DFT results

Formula, Symmetry, Method, Density of states within about 0.4 eV of the Fermi level [states/eV per atom], Spin polarisation near the Fermi level [%], Largest spin moment on one atom [μB]
RuIrMnTi, #216, HSE06, 0.495, 64.43, 4.131